First-principles data

cobalt disilicide (CoSi2) in Fm-3m, silver replacing cobalt (AgCo); DFT (r2SCAN) (remark: not checked against measurements); solution energy (against bulk Ag and bulk Co) 2.85 eV
free-standing ZrO2 slab (parent phase: monoclinic P21/c, orientation: (110), cation layers: 8), lateral cell dimensions optimized, as-cut areas used, no adsorbates; r2SCAN+rVV10 (remark: this method missed its lab check); change from the bulk in the spacing between cation layers 1 and 2 (counted from the surface, mean of both faces) -17.9 %; change from the bulk in the spacing between cation layers 2 and 3 (counted from the surface, mean of both faces) 7.6 %; change from the bulk in the spacing between cation layers 3 and 4 (counted from the surface, mean of both faces) -5.5 %; change from the bulk in the spacing between cation layers 4 and 5 (counted from the surface, mean of both faces) 3.1 %
3C-SiC:B (F-43m, 0.926% of Si sites, [B] = 4.5×10²⁰ cm⁻³), periodic dopants in the neutral charge state, lattice vectors of the r2SCAN-relaxed undoped host, spin-orbit effects omitted; DFT (r2SCAN) (remark: the same calculation in HSE06 missed its lab check); calculated change in the band gap on doping (between the host-like band edges) -0.031 eV
a-Ga2O3, O atom (bonded to 4 Ga; to 3 Ga without the defect; 2.88 Å from the defect) at an O vacancy (charge +2; the missing O was bonded to 3 Ga; nearest metals Ga at 2.3 Å, Ga at 2.4 Å, Ga at 2.7 Å, Ga at 3.0 Å and Ga at 3.3 Å); DFT (r2SCAN) (remark: such values missed their lab check; a learned potential made the glass; the sign means little, as η is near 1); quadrupole coupling C_Q of ¹⁷O 2.20 MHz; field-gradient asymmetry η 0.99